Computed values

We ran GGA-PBEsol on the (100) surface of Ti5Si (space group Cmmm) (3.9 Å film) and found that its WF is 3.85 eV.
When the (110) surface of Hf3Zr2N4 (space group C2/m) (12.1 Å film) is calculated with GGA-PBEsol, the WF is 3.54 eV.
We ran HSE06 hybrid DFT on the (112̄0) facet of Ta₂W₃Mo₄ (space group P3̄m1) (8.9 Å thick film) and found that its WF is 4.64 eV.
We ran N12 on a (100) surface slab of Fe₂Co₃Ni₂ (roughly 8 angstroms thick, using the ordered phase's crystallographic axes, outermost iron atoms replaced by copper) and found that its WF is 4.14 eV.
We ran HSE03 on a (110) surface slab of LaSb (lanthanum monoantimonide) (≈15 Å thick, La → Lu substitution at the outermost La sites) and found that its WF is 4.03 eV.
We ran r2SCAN meta-GGA on the (112̄0) facet of MgTi₂C (space group R3̄m) (6.1 Å thick film) and found that its WF is 3.32 eV.
When a free-standing 2D crystal of HfTaS₂Se₂ (space group Cm) (1L) is calculated with DFT-LDA (remark: doubtful), the WF is 5.17 eV.
We ran r2SCAN+rVV10 on the (100) facet of RhCo₂Pt (space group I4̄m2) (7.4 Å thick film) and found that its WF is 4.78 eV.